DFT results

Hf<sub>2</sub>Ru<sub>4</sub>SiSn (100) [P4/mmm]
functional: DFT-r2SCAN
surface energy per unit area: 2.2 J/m^2

Cu<sub>16</sub>Hg<sub>8</sub>PoSi<sub>7</sub>Te<sub>32</sub> [Cm]
functional: HSEsol
theoretical electronic band gap: 0.4 eV

RaPt2 [P6/mmm], (10-11) surface
functional: r2SCAN+rVV10
surface energy per unit area: 1.1 J/m^2

BiKTe<sub>2</sub> [Fd-3m]
functional: r2SCAN+rVV10
magnetic moment per atom: 0.0 μB/atom